1. Zr4N3O [Cmmm]: r2SCAN unit-cell parameter a 6.488 Å, cell length b 9.184 Å, c-axis length 3.250 Å, mass density 7.252 g/cm³, average nearest-neighbor distance 2.258 Å
2. hexagonal calcium dihydride, started as P63/mmc: PBEsol lowest optical phonon frequency at Γ (imaginary shown as negative) 162.5 1/cm